U2Am3O10 (C2/m) | r2SCAN+U | shortest U–O bond length 2.20 Å | shortest Am–O bond length 2.35 Å
AgGaSnSe4 (I-4) | r2SCAN + SOC | split-off energy Δso 0.27 eV | hole-band spin splitting 0.00 meV | valence-band spin-splitting constant 0.08 eV Å | SOC-induced conduction-band spin splitting 0.00 meV
EuAu2Al2 (P4/nmm) | r2SCAN meta-GGA | mean Bader basin volume V_Bader of Eu 19.9 Å3 | mean Bader basin volume V_Bader of Au 32.2 Å3 | mean Bader basin volume V_Bader of Al 9.3 Å3
Sc2CoZn (Fm-3m) | r2SCAN meta-GGA | CIE 1976 lightness 75 | CIE 1976 a* coordinate 0.00 | colour coordinate b* 8 | C* value in CIELAB color space 8
Ra3PaO6 (R-3) | r2SCAN meta-GGA | total spin moment (SOC included) 0.82 μB per formula unit
Sr3Ag3Ga (C2/m) | r2SCAN meta-GGA | Drude plasma frequency 2.77 eV | vF,rms 3.60 ×10⁵ m/s | ρ0 × λ 26.2 ×10⁻¹⁶ Ω m² | minimum plasma frequency 2.04 eV | largest intraband plasma frequency 3.18 eV | ρ0λ along the best axis 20.9 ×10⁻¹⁶ Ω m²
BaNi2In (R-3m) | r2SCAN meta-GGA | mean Bader basin volume V_Bader of Ba 30.0 Å3 | mean Bader basin volume V_Bader of Ni 19.0 Å3 | mean Bader basin volume V_Bader of In 25.1 Å3
Ca2YPt3 (Cmmm) | r2SCAN meta-GGA | 400–700 nm absorption cross section per volume of a sphere in water in the small-particle limit 30 μm²/μm³ | 700–1350 nm absorption cross section per volume of a sphere in water in the small-particle limit 4.6 μm²/μm³
Y2AgZn3Al4 (P-4m2) | r2SCAN meta-GGA | mean Bader basin volume V_Bader of Y 16.9 Å3 | mean Bader basin volume V_Bader of Ag 25.8 Å3 | mean Bader basin volume V_Bader of Zn 24.2 Å3 | mean Bader basin volume V_Bader of Al 13.5 Å3
Y4RhAl (F-43m) | r2SCAN meta-GGA | 4d orbital population per Y atom (occupied states) 2.0 | DOS-weighted average of E − EF over occupied Y 4d states -1.59 eV | 4d orbital population per Rh atom (occupied states) 8.4 | DOS-weighted average of E − EF over occupied Rh 4d states -2.71 eV | 3p orbital population per Al atom (occupied states) 2.4 | DOS-weighted average of E − EF over occupied Al 3p states -2.13 eV
Sc2HfIr2 (P-3m1) | r2SCAN meta-GGA | unscreened Drude ħω_p 4.41 eV | smallest eigenvalue of the unscreened plasma frequency tensor 4.29 eV | energy of the lowest-lying plasmon 12.85 eV | fraction of incident sunlight absorbed by an opaque specimen 50 % | luminous transmittance of a 10 nm thick film 19 % | width of the hyperbolic frequency range 0.00 eV
MgAu4Zn2Al (R-3m) | r2SCAN meta-GGA | E_f -0.35 eV/atom
Ta3FeRu2 (Cmmm) | r2SCAN meta-GGA | Drude plasma frequency 3.01 eV | vF,rms 3.66 ×10⁵ m/s | ρ0 × λ 21.8 ×10⁻¹⁶ Ω m² | minimum plasma frequency 2.75 eV | largest intraband plasma frequency 3.29 eV | ρ0λ along the best axis 19.1 ×10⁻¹⁶ Ω m²
Ba4SbOTe (Cmcm) | r2SCAN+rVV10 | reflectance at 450 nm 25 % | reflectance at 550 nm 27 % | reflectance at 633 nm 21 % | reflectance at 650 nm 20 %
SrIrSi3 (I4mm) | r2SCAN meta-GGA | Drude plasma frequency 4.30 eV | vF,rms 6.04 ×10⁵ m/s | ρ0 × λ 17.1 ×10⁻¹⁶ Ω m² | minimum plasma frequency 4.03 eV | largest intraband plasma frequency 4.79 eV | ρ0λ along the best axis 13.7 ×10⁻¹⁶ Ω m²
Fe4CoAl (P4/mmm) | r2SCAN meta-GGA | mass per unit volume 7.21 g/cm³